Simulation summary

With HSE06 on r²SCAN geometries, we obtain for an O atom (bonded to 2 In and 2 Zn; 3.84 Å from the defect) at an O vacancy holding one H (charge +1; as H on metal; the missing O was bonded to 3 In and 1 Zn; nearest metals In at 2.0 Å, In at 2.3 Å, Zn at 2.6 Å, In at 2.7 Å and In at 3.6 Å) in amorphous In-Zn-O with In:Zn = 1:3 (remark: such values missed their lab check; a learned potential made the glass) a quadrupole coupling C_Q of ¹⁷O of 1.89 MHz. With HSE06 on r²SCAN geometries, we obtain for an O atom (bonded to 2 In and 1 Ga at 1.88 to 2.15 Å) in amorphous In-Ga-O with In:Ga = 2:1 (melt-quench model no. 5, without defects) (remark: such values missed their lab check; a learned potential made the glass) a quadrupole coupling C_Q of ¹⁷O of 4.45 MHz. Calculations on an O atom (bonded to 3 In; 3.23 Å from the defect) at an O vacancy holding one H (charge -1; as H on metal; the missing O was bonded to 4 In; nearest metals In at 1.7 Å, In at 1.9 Å, In at 2.6 Å, In at 2.6 Å and In at 4.0 Å) in a-In–Ga–Zn–O with cation ratio In:Ga:Zn = 10:1:1 with HSE06 on r²SCAN geometries (remark: such values missed their lab check; a learned potential made the glass; it may ionize in a larger cell; metals trap two of the electrons, and in HSE06 such forms are almost never as stable as charge +1) yield a quadrupole coupling C_Q of ¹⁷O of 5.75 MHz. With HSE06 on r²SCAN geometries, we obtain for an O atom (bonded to 2 Ga and 1 Zn; 2.80 Å from the defect) at interstitial H (charge +1; as a hydroxyl; nearest metals Ga at 2.4 Å, Ga at 2.4 Å, Ga at 2.8 Å, Ga at 3.0 Å and Ga at 3.1 Å) in amorphous Ga-Zn-O with Ga:Zn = 5:1 (remark: such values missed their lab check; a learned potential made the glass) a quadrupole coupling C_Q of ¹⁷O of 6.29 MHz. Calculations on an O atom (bonded to 1 In and 2 Ga; 2.86 Å from the defect) at interstitial H (charge -1; as a hydroxyl; nearest metals Ga at 2.4 Å, Ga at 2.5 Å, In at 2.6 Å, Ga at 2.8 Å and In at 3.2 Å) in a-In–Ga–Zn–O with cation ratio In:Ga:Zn = 2:3:1 with DFT (r2SCAN) (remark: such values missed their lab check; a learned potential made the glass; the structure isn't a minimum in HSE06; metals trap two of the electrons, and in HSE06 such forms are almost never as stable as charge +1) yield a quadrupole coupling C_Q of ¹⁷O of 4.17 MHz and a field-gradient asymmetry η of 0.58. Calculations on an O atom (bonded to 2 Ga and 1 Zn; 3.00 Å from the defect) at an O vacancy (charge 0; the missing O was bonded to 2 Ga and 1 Zn; nearest metals Ga at 1.6 Å, Zn at 1.7 Å, Ga at 2.8 Å, Zn at 3.0 Å and Ga at 3.2 Å) in amorphous Ga-Zn oxide (Ga:Zn = 1:1) with LAK on r²SCAN geometries (remark: such values missed their lab check; a learned potential made the glass) yield a quadrupole coupling C_Q of ¹⁷O of 4.88 MHz. Calculations on an O atom (bonded to 1 Ga and 2 Zn; 2.66 Å from the defect) at an O vacancy with one H 3.5 Å away (charge -1; as H on metal; the missing O was bonded to 2 Ga and 1 Zn; the metals nearest to the vacant site are Ga at 1.3 Å, Ga at 1.8 Å, Zn at 2.1 Å, Ga at 3.2 Å and Ga at 3.5 Å) in amorphous Ga-Zn-O with Ga:Zn = 2:1 with HSE06 on r²SCAN geometries (remark: such values missed their lab check; a learned potential made the glass; metals trap two of the electrons) yield a quadrupole coupling C_Q of ¹⁷O of -5.54 MHz. Calculations on an O atom (neighbours Ga at 1.88 Å (which has 4 O), Ga at 1.89 Å (5 O), Ga at 1.92 Å (4 O); 2.36 Å from the defect) at interstitial H (charge -1; as H on metal; nearest metals Ga at 1.7 Å, Ga at 2.0 Å, In at 3.1 Å, In at 3.1 Å and In at 3.3 Å) in amorphous In-Ga oxide (In:Ga = 1:1) with LAK on r²SCAN geometries (remark: such values missed their lab check; a learned potential made the glass; usually not the lowest form at this charge) yield a quadrupole coupling C_Q of ¹⁷O of 4.06 MHz and a field-gradient asymmetry η of 0.35.